Calculated properties

[r²SCAN on r²SCAN+rVV10 geometries] freestanding anatase (I41/amd) TiO₂ (110) slab with 12 cation layers, with 3 H2O taken up on each face per 25 Å² cell (remark: not checked against measurements; some molecules are loosely bound and turn easily; sensitive to the arrangement of H): magnitude of the difference between its faces' vacuum levels = 0.05 eV
[r²SCAN on r²SCAN+rVV10 geometries] slab model of the tetragonal HfO₂ (001) surface (P42/nmc, free-standing, 6 cation layers), indexed on a 3.6 × 3.6 × 5.2 Å cell, with 4 H2O taken up on each face per 25 Å² cell (remark: not checked against measurements; it may have no barrier to the lower form; some molecules are loosely bound and turn easily; sensitive to the arrangement of H; only metastable): magnitude of the difference between its faces' vacuum levels = 0.01 eV
[LDA on r²SCAN+rVV10 geometries] 8-cation-layer free-standing (100) slab of NaCl-type GaN (Fm-3m), 2×2 cell, with 2 HF taken up on each face per 36 Å² cell (remark: not checked against measurements; the film left that phase as it relaxed, and what it became depends on the search; sensitive to the arrangement of H): magnitude of the difference between its faces' vacuum levels = 0.01 eV
[PBEsol on r²SCAN+rVV10 geometries] slab model of the tetragonal Hf₀.₅Zr₀.₅O₂ (100) surface (P42/nmc, free-standing, 3 cation layers), indexed on a 3.6 × 3.6 × 5.2 Å cell, Hf and Zr in alternate planes, bare (remark: not checked against measurements; the film left that phase as it relaxed, and what it became depends on the search): magnitude of the difference between its faces' vacuum levels = 0.41 eV
[PBEsol on r²SCAN+rVV10 geometries] free-standing (101̄1) film of 6 cation layers cut from hexagonal (P-3m1) La₂O₃, indexed on a 3.9 × 3.9 × 6.1 Å cell, 2×1 cell, with 3 H2O taken up on each face per 55 Å² cell (remark: not checked against measurements; sensitive to the arrangement of H): magnitude of the difference between its faces' vacuum levels = 0.00 eV
[LDA on r²SCAN+rVV10 geometries] 8-cation-layer free-standing (100) slab of NaCl-type AlN (Fm-3m), 2×2 cell, with 2 HF taken up on each face per 32 Å² cell (remark: not checked against measurements; it may have no barrier to the lower form; sensitive to the arrangement of H; only metastable): magnitude of the difference between its faces' vacuum levels = 0.00 eV
[r²SCAN+rVV10] slab model of the tetragonal ZrO₂ (001) surface (P42/nmc, free-standing, 6 cation layers), indexed on a 3.6 × 3.6 × 5.2 Å cell, with 1 NH3 taken up on each face per 26 Å² cell (remark: not checked against measurements; the film left that phase as it relaxed, and what it became depends on the search; sensitive to the arrangement of H): magnitude of the difference between its faces' vacuum levels = 0.00 eV
[PBEsol on r²SCAN+rVV10 geometries] unsupported orthorhombic GeO₂(001) film (α-PbO₂ type, Pbcn, 6 cation layers), indexed on a 4.3 × 5.3 × 4.8 Å cell, 2×1 cell, with 2 H2O taken up on each face per 46 Å² cell (remark: not checked against measurements; sensitive to the arrangement of H): magnitude of the difference between its faces' vacuum levels = 0.00 eV